Calculated properties

rev-vdW-DF2 predicts that YZrIn [P6_3/mmc] (remark: doubtful: it includes the strain energy of another functional's geometry) has a formation energy per atom of -0.3 eV per atom.
r2SCAN+D3(BJ)-ATM predicts that ordered HgSe0.2Te0.8 [R3m] has a formation energy per atom of -0.2 eV per atom.
r2SCAN+D3(BJ)-ATM predicts that NaBiHf2O6 [R3] has a formation energy per atom of -2.9 eV per atom.
r2SCAN+rVV10+SOC gives Hg2ZnSSe2 [P3m1] a formation energy per atom of -0.4 eV per atom.
PBEsol gives AgAuCdSiS4 [I-4] a formation energy per atom of -0.4 eV per atom.
PBEsol predicts that TaZr2 [P6/mmm] has a formation energy per atom of 0.2 eV per atom.
r2SCAN+rVV10 gives W2CrS4Se2 [P3m1] a formation energy per atom of -0.8 eV per atom.
PET-MAD-S 1.6 (machine-learned potential) predicts that ordered BaSe0.25Te0.75 [Cmmm] has a formation energy per atom of -2.2 eV per atom.
PBEsol gives Mg2Zn3S2Te3 [R3m] a formation energy per atom of -0.7 eV per atom.
MS-B86bl gives Pb2C [I-4m2] a formation energy per atom of 1.1 eV per atom.
PET-MAD-S 1.6 (machine-learned potential) gives ZrSc3In2Al2 [I4mm] a formation energy per atom of -0.5 eV per atom.
PET-OMAD-S (machine-learned potential) gives Hf3S2 [I4/mmm] (remark: doubtful: it includes the strain energy of another functional's geometry) a formation energy per atom of -1.2 eV per atom.
HSE06 predicts that MoCu3 [Pmmm] has a formation energy per atom of 0.3 eV per atom.
WC predicts that VRuPt2 [P4/mmm] (remark: doubtful: it includes the strain energy of another functional's geometry) has a formation energy per atom of -0.4 eV per atom.
r2SCAN+D3(BJ) gives Cs3KRb2Au3Cl3 [Cm] a formation energy per atom of -1.2 eV per atom.
MS1 predicts that MgLa2SiO6 [C2/m] has a formation energy per atom of -3.3 eV per atom.
r2SCAN+D3(BJ) gives TaPO5 [P4/nmm] a formation energy per atom of -2.8 eV per atom.
LDA gives NaBaTeF [P4/nmm] (remark: doubtful: it includes the strain energy of another functional's geometry) a formation energy per atom of -2.3 eV per atom.
vdW-DF-cx gives La6Cd3In [Pmm2] a formation energy per atom of -0.2 eV per atom.
PBEsol predicts that NaScS2O8 [P-3m1] has a formation energy per atom of -2.1 eV per atom.
PBEsol predicts that CsLiTe [Pnma] has a formation energy per atom of -1.0 eV per atom.
SOGGA predicts that ZrTiCl5F [I4mm] (remark: not the ground state; doubtful: it includes the strain energy of another functional's geometry) has a formation energy per atom of -1.9 eV per atom.
SevenNet-0 (machine-learned potential) predicts that Sr2InO3F [P4/nmm] has a formation energy per atom of -2.6 eV per atom.
SOGGA11 gives BaSr5Ga6 [Cm] a formation energy per atom of -0.5 eV per atom.